Simulation summary

1. Ir in Fm-3m, [1-10]-oriented step edge on the (110) face, unreconstructed, one layer high, from the vicinal (7 7 -1) surface with terraces 13.4 Å wide: RPBE on rescaled PBEsol geometries (remark: the same calculation in r2SCAN+rVV10 missed its lab check; not converged with the slab's thickness or the k-mesh; the unreconstructed terrace may be unstable against steps) formation energy per step-edge period -132 meV, step line energy -48.2 meV/Å